DFT results

HISS predicts that Sr2FeO3 (space group Immm) (remark: doubtful; without LO-TO splitting) has a highest phonon wavenumber at q = 0 (without LO–TO splitting) of 579 1/cm.